Computed values

rev-vdW-DF2 run on reaction Al(C2H5)(dmap)* → Al(dmap)* + C2H5* on Al-terminated θ-CuAl2(001), dmap: 1-dimethylamino-2-propoxide finished: Al-C bond length in the transition state (breaking bond) = 2.50 Å, magnitude of the imaginary vibrational wavenumber at the saddle point, slab kept rigid = 72 1/cm, net Bader charge of the adsorbate at the transition state = -0.54 e, ΔZPE‡ (forward) = -0.03 eV
rev-vdW-DF2 run on CH3 transfer from adsorbed Al(Me-amd)(CH3) to the Al/Ir-terminated IrAl(110) surface to form adsorbed Al(Me-amd), Me-amd: N,N'-dimethylacetamidinate finished: Al-C bond length in the transition state (breaking bond) = 3.11 Å, magnitude of the imaginary vibrational wavenumber at the saddle point, slab kept rigid = 33 1/cm, net Bader charge of the adsorbate at the transition state = 1.00 e, ΔZPE‡ (forward) = 0.00 eV
rev-vdW-DF2 run on AlCp(CH3CH(CH2)CH3)2(ad) → Al(CH3CH(CH2)CH3)2(ad) + Cp(ad) on Al3Sc(111) (Al/Sc-terminated) finished: Al-C bond length in the transition state (breaking bond) = 2.60 Å, magnitude of the imaginary vibrational wavenumber at the saddle point, slab kept rigid = 41 1/cm, net Bader charge of the adsorbate at the transition state = -0.78 e, ΔZPE‡ (forward) = -0.01 eV
rev-vdW-DF2 run on Al(CH3CH(CH2)CH3)F2* → AlF2* + CH3CH(CH2)CH3* on the Al-terminated γ-TiAl(110) surface finished: Al-C bond length in the transition state (breaking bond) = 2.77 Å, magnitude of the imaginary vibrational wavenumber at the saddle point, slab kept rigid = 29 1/cm, net Bader charge of the adsorbate at the transition state = -1.43 e, ΔZPE‡ (forward) = -0.02 eV
rev-vdW-DF2 run on reaction Al(CH3CH(CH2)CH3)3* → Al(CH3CH(CH2)CH3)2* + CH3CH(CH2)CH3* on Al/Ni-terminated NiAl(110) precovered with 1.8 (Cp) per nm², 1.64 nm² of surface per periodic cell (remark: the saddle has no imaginary mode on a rigid slab; getting through the layer probably has a higher barrier) finished: Al-C bond length in the transition state (breaking bond) = 2.87 Å, net Bader charge of the adsorbate at the transition state = 0.13 e, ΔZPE‡ (forward) = -0.02 eV
rev-vdW-DF2 run on the reaction Al(C2H5)3* → Al(C2H5)2* + C2H5* on Al-terminated RuAl(100) finished: Al-C bond length in the transition state (breaking bond) = 3.75 Å, magnitude of the imaginary vibrational wavenumber at the saddle point, slab kept rigid = 149 1/cm, net Bader charge of the adsorbate at the transition state = -0.51 e, ΔZPE‡ (forward) = -0.05 eV
rev-vdW-DF2 run on reaction AlCpI2* → AlI2* + (Cp)* on Al-terminated Al3Ti(110) finished: Al-C bond length in the transition state (breaking bond) = 2.44 Å, magnitude of the imaginary vibrational wavenumber at the saddle point, slab kept rigid = 29 1/cm, net Bader charge of the adsorbate at the transition state = -1.29 e, ΔZPE‡ (forward) = -0.03 eV
rev-vdW-DF2 run on decomposition of adsorbed AlH(CH3) to adsorbed AlH and adsorbed CH3 on Al/Rh-terminated RhAl(110) (remark: the barrier may be far too high, as the path may not begin at the reactant's lowest pose) finished: Al-C bond length in the transition state (breaking bond) = 2.65 Å, magnitude of the imaginary vibrational wavenumber at the saddle point, slab kept rigid = 137 1/cm, net Bader charge of the adsorbate at the transition state = 0.39 e, ΔZPE‡ (forward) = -0.03 eV
rev-vdW-DF2 run on the reaction AlH(CH3)2F* → AlH(CH3)F* + CH3* on Al-terminated Al3Ta(110) finished: Al-C bond length in the transition state (breaking bond) = 2.59 Å, magnitude of the imaginary vibrational wavenumber at the saddle point, slab kept rigid = 93 1/cm, ΔZPE‡ (forward) = 0.00 eV
rev-vdW-DF2 run on scission of surface-bound Al(CH3)Cl2 into surface-bound AlCl2 and CH3 on Mo(111) finished: Al-C bond length in the transition state (breaking bond) = 2.63 Å, magnitude of the imaginary vibrational wavenumber at the saddle point, slab kept rigid = 62 1/cm, net Bader charge of the adsorbate at the transition state = -0.65 e, ΔZPE‡ (forward) = -0.04 eV